Simulation summary

[RPBE//r2SCAN+rVV10] α-cristobalite SiO2(101) with 4.9 single silanols per nm², etch step (*O)3SiF + HF(g) + NH3(g) → (*O)2SiF2 + *OH + NH3(g) (HF breaking the Si-O back bond, with NH3 as the proton's relay), 1.63 nm² cell (remark: r2SCAN+rVV10 missed its lab check on barriers; a better way to the gas may need less): overall activation energy with desorption included, taken as the largest climb from any state to a later one = 1.43 eV
[r2SCAN+rVV10 on rescaled rev-vdW-DF2 geometries] migration of the H atom deeper into Ru at its (10-11) surface, H coverage 1.5 atoms/nm², from the most stable surface site to the most stable subsurface site up to 2.15 Å deep (remark: the same calculation in rev-vdW-DF2 missed its lab check): overall ΔE‡ (no ZPE correction) = 1.64 eV
[RPBE on rescaled rev-vdW-DF2 geometries] migration of the P atom deeper into Rh at its (100) surface, phosphorus at 1.7 atoms/nm², surface-to-subsurface, from the lowest-energy surface site to the lowest-energy site 2.15–4.3 Å deep (remark: not checked against measurements; the saddle leads to a state with a displaced host atom): overall ΔE‡ (no ZPE correction) = 3.08 eV
[rev-vdW-DF2//r2SCAN+rVV10] fluorinated m-HfO2(-111) with 18.3 F/nm², ligand transfer F* + SnCl2 → Cl* + SnFCl, which hands Cl to a top Hf atom (originally bonded to 5 F and 3 O), 1.31 nm² slab cell (remark: r2SCAN+rVV10 missed its lab check on barriers; a lower path may exist; the barrier may be largely the molecule's release from another site; the product has a lower form; the products lie above the transition state; the saddle covers only part of the step; the starting site has a lower form; the surface is metastable, as it has a lower form): overall activation energy with desorption included, taken as the largest climb from any state to a later one = 3.10 eV
[r2SCAN+rVV10 on rescaled rev-vdW-DF2 geometries] inward diffusion of B at the Mo(111) surface, 1.9 B atoms/nm², from its most stable site on the surface to that up to 2.15 Å deep (remark: not checked against measurements; a whole plane shifted sideways, so it may depend on the slab's size): overall ΔE‡ (no ZPE correction) = 2.63 eV
[RPBE on rescaled rev-vdW-DF2 geometries] inward diffusion of N at the Al-terminated NiAl(100) surface, 1.5 N atoms/nm², from its most stable site on the surface to that up to 2.15 Å deep (remark: not checked against measurements): overall ΔE‡ (no ZPE correction) = 2.33 eV
[RPBE//r2SCAN+rVV10] fluorinated wurtzite ZnO (10-10) surface with an F coverage of 11.9 nm⁻², ligand transfer F* + SiHCl3 → Cl* + SiHFCl2, which hands Cl to a top Zn atom (originally bonded to 4 F and 1 O), 1.34 nm² slab cell (remark: r2SCAN+rVV10 missed its lab check on barriers; a higher saddle may lie on the way; a more strongly bound state lies off this path; includes a rearrangement after desorption; the saddle covers only a later part of the step; the surface is metastable, as it has a lower form): overall activation energy with desorption included, taken as the largest climb from any state to a later one = 1.91 eV
[HSE06-D3(BJ)//r2SCAN+rVV10] non-crystalline AlOF, ligand transfer F* + Zn(CH3)2 → CH3* + ZnF(CH3), which hands CH3 to a top Al atom (originally bonded to 4 F and 2 O), 1.39 nm² slab cell (remark: r2SCAN+rVV10 missed its lab check on barriers; a higher saddle may lie on the way; a lower path may exist; a more strongly bound state lies off this path; one site of one small amorphous model; the barrier may be largely the molecule's release from another site; the starting site has a lower form): overall activation energy with desorption included, taken as the largest climb from any state to a later one = 1.79 eV
[ωB97M-V//r2SCAN+rVV10] hydroxylated monoclinic ZrO2(-111), with 2.3 terminal OH, 2.3 bridging OH and 2.3 H2O per nm², reaction O-H* + ZrCp(NMe2)3 → O-Zr(C5H5)(NMe2)2* + HNMe2 (first ligand exchange), 1.33 nm² cell (remark: r2SCAN+rVV10 missed its lab check on barriers; a lower path may exist; includes a rearrangement after desorption): overall reaction barrier, maximum energy rise from any state to a subsequent state, including product desorption = 0.16 eV
[HSE06-D3(BJ)//r2SCAN+rVV10] fluorinated bixbyite Y2O3(111), with 3.1 F per nm², ligand transfer F* + TiCl4 → Cl* + TiFCl3, which hands Cl to a top Y atom (originally bonded to 3 O and 3 F), 1.94 nm² cell (remark: r2SCAN+rVV10 missed its lab check on barriers; the ligand ends on another atom; the products lie above the transition state; the reagent may bind far more strongly at the surface's O; the saddle covers only part of the step): overall activation energy with desorption included, taken as the largest climb from any state to a later one = 2.17 eV
[BEEF-vdW on rescaled rev-vdW-DF2 geometries] outward diffusion of O at the Sc-terminated ScSi(010) surface, axes c < a < b, the most weakly bound atom of an adsorbed layer of 5.2 O atoms/nm² (3 per cell), with the others left on the surface, from its most stable site 2.15 to 4.3 Å deep to that up to 2.15 Å deep (remark: not checked against measurements; metastable, as a structure with a displaced host atom lies lower; the saddle leads to a state with a displaced host atom): overall ΔE‡ (no ZPE correction) = 0.75 eV
[rev-vdW-DF2] inward migration of fluorine at the Co/Si-terminated (110) surface of CoSi2, most weakly bound atom of a 4.9 atoms/nm² F adlayer (4 per cell), the rest remaining adsorbed, from its most stable subsurface site within 2.15 Å of the surface to its most stable site at a depth of 2.15–4.3 Å (remark: not checked against measurements; metastable, as a structure with a displaced host atom lies over 1 eV lower): overall ΔE‡ (no ZPE correction) = 0.47 eV, zero-point energy correction to the barrier = -0.04 eV, pre-exp. factor (300 °C) = 1.1e+13 s⁻¹
[rev-vdW-DF2//r2SCAN+rVV10] sixfold-coordinated site on the α-AlF3 (01-12) surface, ligand transfer F* + NbCl5 → Cl* + NbFCl4, which hands Cl to a top Al atom (originally bonded to 6 F), 1.92 nm² slab cell (remark: r2SCAN+rVV10 missed its lab check on barriers; a higher saddle may lie on the way; a lower path may exist; a more strongly bound state lies off this path): overall activation energy with desorption included, taken as the largest climb from any state to a later one = 1.59 eV
[rev-vdW-DF2] inward migration of oxygen at the Al/Co-terminated (110) surface of CoAl, 3 O adatoms per cell (4.4 per nm²), the least tightly bound one going from its lowest-energy adsorbed state to its lowest-energy absorbed state up to 2.15 Å deep, the rest staying on the surface (remark: not checked against measurements; a lower route may have been missed; the saddle leads to a state with another adatom moved): overall ΔE‡ (no ZPE correction) = 2.19 eV, zero-point energy correction to the barrier = -0.02 eV, pre-exp. factor (300 °C) = 7.4e+12 s⁻¹
[BEEF-vdW on rescaled rev-vdW-DF2 geometries] inward diffusion of N at the Al-terminated RuAl(100) surface, the most weakly bound atom of an adsorbed layer of 5.6 N atoms/nm² (4 per cell), with the others left on the surface, from its most stable site on the surface to that up to 2.15 Å deep (remark: not checked against measurements; the saddle leads to a state with another adatom moved): overall ΔE‡ (no ZPE correction) = 1.62 eV
[HSE06-D3(BJ)//r2SCAN+rVV10] InF3(01-12) surface, ligand transfer F* + Ga(NMe2)3 → NMe2* + GaF(NMe2)2, which hands NMe2 to a top In atom (originally bonded to 6 F), 1.17 nm² slab cell (remark: r2SCAN+rVV10 missed its lab check on barriers; a higher saddle may lie on the way; a lower path may exist; a structure isn't fully relaxed; its electronic state is in doubt; the product has a lower form; the saddle may be that of another motion): overall activation energy with desorption included, taken as the largest climb from any state to a later one = 4.10 eV
[rev-vdW-DF2] outward Si diffusion at Pt(111), θ_Si = 2.1 nm⁻², IS: lowest subsurface minimum at depth ≤ 2.15 Å, FS: lowest on-surface minimum (remark: not checked against measurements; metastable, as a structure with a displaced host atom lies lower; a lower route may have been missed; a lower minimum on the inner side makes the barrier from there higher; the saddle leads to a state with a displaced host atom): overall ΔE‡ (no ZPE correction) = 0.53 eV, zero-point energy correction to the barrier = -0.02 eV, pre-exp. factor (300 °C) = 7.5e+12 s⁻¹
[rev-vdW-DF2] migration of the F atom deeper into Cu at its (100) surface, fluorine at 1.7 atoms/nm², surface-to-subsurface, from the lowest-energy surface site to the lowest-energy site 2.15–4.3 Å deep (remark: not checked against measurements; has an imaginary mode, so a lower structure may lie near; a lower route may have been missed; the saddle leads to a state with a displaced host atom): overall ΔE‡ (no ZPE correction) = 3.12 eV, zero-point energy correction to the barrier = -0.01 eV, pre-exp. factor (300 °C) = 2.1e+12 s⁻¹
[rev-vdW-DF2//r2SCAN+rVV10] H-terminated Ge(110) with one H per top-layer Ge atom, etch step (*Ge)GeF3 + F(g) → *Ge• + GeF4(g) (F• breaking the last Ge-Ge back bond; once the site has reacted with 2 HF), 1.36 nm² slab cell (remark: r2SCAN+rVV10 missed its lab check on barriers; no saddle was found; semilocal DFT tends to lower or remove radicals' barriers): overall activation energy with desorption included, taken as the largest climb from any state to a later one = 0.23 eV
[BEEF-vdW on rescaled rev-vdW-DF2 geometries] O out-diffusion at the Si/Ti-terminated C54-TiSi2(131) surface, axes a < b < c, the most weakly bound atom of an adsorbed layer of 9.5 O atoms/nm² (7 per cell), with the others left on the surface, from its most stable site up to 2.15 Å deep to that on the surface (remark: not checked against measurements): overall ΔE‡ (no ZPE correction) = 0.59 eV
[rev-vdW-DF2//r2SCAN+rVV10] Si(111) surface with each topmost Si atom bonded to one H atom, etch step (*Si)SiH2F + H(g) → *Si• + SiH3F(g) (H• breaking the last Si-Si back bond), A_cell = 1.15 nm² (remark: r2SCAN+rVV10 missed its lab check on barriers; no saddle was found; semilocal DFT tends to lower or remove radicals' barriers): effective barrier (largest energy rise from an earlier to a later state along the pathway, including desorption) = 0.23 eV
[BEEF-vdW on rescaled rev-vdW-DF2 geometries] outward S diffusion at Ta(110), 1.6 S/nm², most stable site at 2.15–4.3 Å depth → most stable site at depth ≤ 2.15 Å (remark: not checked against measurements; the saddle leads to a state with a displaced host atom): overall ΔE‡ (no ZPE correction) = 1.58 eV
[RPBE//r2SCAN+rVV10] LaF3(0001) surface, ligand transfer F* + BF2Cl → Cl* + BF3, which hands Cl to a top La atom (originally bonded to 9 F), 1.33 nm² slab cell (remark: r2SCAN+rVV10 missed its lab check on barriers; a higher saddle may lie on the way; a lower path may exist; a more strongly bound state lies off this path): overall activation energy with desorption included, taken as the largest climb from any state to a later one = 0.14 eV
[rev-vdW-DF2//r2SCAN+rVV10] Ti(0001) with a terrace I coverage of 3.4 nm⁻², etch step *TiI2 + *I → TiI3(g) (the Ti is an adatom, and takes I from the terrace), 1.19 nm² slab cell (remark: not checked against measurements; its electronic state is in doubt; r2SCAN+rVV10's magnetism here may be an artefact; the open-shell product is less sure; the saddle may be that of another motion): overall activation energy with desorption included, taken as the largest climb from any state to a later one = 5.91 eV
[HSE06-D3(BJ)//r2SCAN+rVV10] ZnF2(110) with one added ZnF2 unit, ligand transfer F* + HCl → Cl* + HF, which hands Cl to the added Zn atom (originally bonded to 5 F), 1.65 nm² cell (remark: r2SCAN+rVV10 missed its lab check on barriers; a more strongly bound state lies off this path; the product has a lower form): overall activation energy with desorption included, taken as the largest climb from any state to a later one = 0.72 eV
[HSE06-D3(BJ)//r2SCAN+rVV10] clean (110) surface of InP, etch step *PH2 + *PH → *P + PH3(g) (PH3 forming from PH2 and a neighbouring PH; once the site has reacted with 3 HCl), 1.47 nm² slab cell (remark: not checked against measurements; a better way to the gas may need less; a higher saddle may lie on the way; the initial surface may have a lower form; the reference surface relaxed to a lower form; the saddle covers only a later part of the step): overall activation energy with desorption included, taken as the largest climb from any state to a later one = 1.61 eV
[rev-vdW-DF2//r2SCAN+rVV10] ScF3(100) at its fivefold site, ligand transfer F* + HCl → Cl* + HF, which hands Cl to a top Sc atom (originally bonded to 5 F), 1.62 nm² slab cell (remark: r2SCAN+rVV10 missed its lab check on barriers; a barrierless path may exist; a higher saddle may lie on the way; a lower path may exist; a more strongly bound state lies off this path; the saddle covers only a later part of the step; the saddle may be that of another motion): overall activation energy with desorption included, taken as the largest climb from any state to a later one = 0.96 eV
[RPBE//r2SCAN+rVV10] hydroxylated β-Ga2O3 substrate, (010) face, OH site density 5.8 nm^-2 (terminal) and 5.8 nm^-2 (bridging), reaction OH* + N2H4 → NHNH2* + H2O (surface group's replacement), in-plane supercell area 1.37 nm² (remark: not checked against measurements; the barrier may be largely the molecule's release from another site; the path ends above the lowest product, and the step's own rise may be far lower): overall reaction barrier, maximum energy rise from any state to a subsequent state, including product desorption = 1.43 eV
[r2SCAN+rVV10 on rescaled rev-vdW-DF2 geometries] outward O diffusion at Pd(111), O coverage 5.0 nm⁻² (3 per cell), least strongly bound atom, lowest-energy site at depth 2.15–4.3 Å → lowest-energy subsurface site at depth ≤ 2.15 Å, others stay on the surface (remark: not checked against measurements): overall ΔE‡ (no ZPE correction) = 1.04 eV
[r2SCAN+rVV10] OH-covered bixbyite In2O3(111), bridging OH site density 3.4 per nm², reaction O-InMe2* + OH → O-InMe(OH)* + Me (ligand's substitution by a radical; following O-H* + InMe3 → O-InMe2* + CH4; the grafted In is bonded to one O and one OH of the surface), in-plane supercell area 1.78 nm² (remark: not checked against measurements; a barrierless path may exist; a lower path may exist; other bonds change too): overall reaction barrier, maximum energy rise from any state to a subsequent state, including product desorption = 0.21 eV
[r2SCAN+rVV10] bare (001) surface of monoclinic WO3, etch step *OH + *OH → *O + H2O(g) (H2O forming from OH and a neighbouring OH; once the site has reacted with 2 HF), 1.08 nm² slab cell (remark: not checked against measurements; a better way to the gas may need less; the initial surface may have a lower form): overall activation energy with desorption included, taken as the largest climb from any state to a later one = 2.24 eV
[HSE06-D3(BJ)//r2SCAN+rVV10] amorphous InGaZnO4 surface with 6.9 OH groups per square nanometer, reaction O-H* + In(NMe2)3 → O-In(NMe2)2* + HNMe2 (first ligand exchange), A_cell = 1.16 nm² (remark: r2SCAN+rVV10 missed its lab check on barriers; a barrierless path may exist; a higher saddle may lie on the way; a lower path may exist; one patch of a glass that a learned potential made; the path ends above the lowest product, and the step's own rise may be far lower): effective barrier with desorption included (largest climb from any state to a later one along the reaction path) = 1.34 eV